Calculated properties

r²SCAN+rVV10 predicts that amorphous ZnO–SnO2–Al2O3–Ga2O3 (46.8 mol% ZnO, 36.3 mol% SnO2, 11.1 mol% Al2O3, 5.8 mol% Ga2O3) (remark: a learned potential made the glass) has an electronic dielectric constant of 3.83 and a static dielectric constant of 13.1.